First-principles data

benzene adsorbed on amorphous SiO2 with 2.1 OSiMe3 and 2.1 OH per nm², coverage 0.69 per nm², intact; rev-vdW-DF2//r2SCAN+rVV10 (remark: not checked against measurements; one small patch, and a learned potential made the glass; the surface is metastable, as it has a lower form); energy of adsorption, negative when adsorption is favorable -0.39 eV
ZnMe2 adsorbed on Si(100)-(2×1), with one Cl on each dimer atom, non-dissociative adsorption, θ = 0.85 nm⁻²; rev-vdW-DF2//r2SCAN+rVV10 (remark: not checked against measurements; at best metastable, as a reacted form is lower in r2SCAN+rVV10); energy of adsorption, negative when adsorption is favorable -0.23 eV
OH adsorbed on amorphous HfO2 with 6.7 OH per nm², non-dissociative adsorption, θ = 0.84 nm⁻²; ωB97M-V//r2SCAN+rVV10 (remark: not checked against measurements; one small patch, and a learned potential made the glass); energy of adsorption, negative when adsorption is favorable -1.37 eV
AlMe2Cl adsorbed on fluorinated α-Al2O3(0001), with 15.3 bridging F per nm², non-dissociative adsorption, θ = 0.73 nm⁻²; r2SCAN+rVV10 (remark: not checked against measurements; counts from the monomer, though the vapour can be largely dimers); energy of adsorption, negative when adsorption is favorable -0.42 eV
SiMe2(OMe)2 adsorbed on bare Cu(111), non-dissociative adsorption, θ = 1.14 nm⁻²; vdW-DF2 (remark: the same calculation in r2SCAN+rVV10 missed its lab check); energy of adsorption, negative when adsorption is favorable -0.44 eV
SiH4 on tetragonal MoSi2(112) with Si termination; r2SCAN+rVV10//rev-vdW-DF2 (remark: the same calculation in rev-vdW-DF2 missed its lab check); E_ad (negative = bound) -0.22 eV
SiH4 adsorbed on a β-Si3N4(0001) surface terminated with 6.0 OH nm⁻² and 6.0 NH nm⁻², non-dissociative adsorption, θ = 0.67 nm⁻²; r2SCAN+rVV10 (remark: not checked against measurements; the surface is metastable, as it has a lower form); energy of adsorption, negative when adsorption is favorable -0.28 eV
AlH3(N(CH3)3) adsorbed on Ru(0001); rev-vdW-DF2 (remark: this method missed its lab check); E_ad (negative = bound) -4.16 eV; ΔE_form (ref. Al(s), CH4(g), NH3(g), H2(g)) -1.56 eV
MoOI/Mo(110) adsorption system; RPBE//rev-vdW-DF2 (remark: the same calculation in rev-vdW-DF2 missed its lab check); E_ad (negative = bound) -4.91 eV; ΔE_form (ref. Mo(s), HI(g), H2O(g), H2(g)) -2.21 eV
AlCl3 adsorbed on bare W(110), coverage 0.88 per nm², intact; vdW-DF2 (remark: the same calculation in r2SCAN+rVV10 missed its lab check; counts from the monomer, though the vapour can be largely dimers; at best metastable, as a reacted form is lower in r2SCAN+rVV10); energy of adsorption, negative when adsorption is favorable -1.66 eV
MeNH2 adsorbed on bare NiSi(010), in the setting Pnma, whose b is the shortest axis, coverage 0.89 per nm², intact; r2SCAN+rVV10 (remark: not checked against measurements; the thin slab distorts; the surface is metastable, as it has a lower form); energy of adsorption, negative when adsorption is favorable -1.64 eV
adsorption system of SiH3 on hydroxylated TiO2(001) (anatase), 4.7 terminal OH nm^-2, non-dissociative adsorption, θ = 0.78 nm⁻²; rev-vdW-DF2//r2SCAN+rVV10 (remark: not checked against measurements; a self-trapped state could be lower; the gap nearly closes, so it's sensitive to the cell and method; the real surface's reconstruction is left out; a bond of the surface opens); energy of adsorption, negative when adsorption is favorable -2.60 eV
Hf(NEt2)4 adsorbed on TiN(111), with a full layer of O in the places of the next N, non-dissociative adsorption, θ = 0.68 nm⁻²; rev-vdW-DF2 (remark: not checked against measurements; an idealized termination; a bond of the surface opens); energy of adsorption, negative when adsorption is favorable -1.78 eV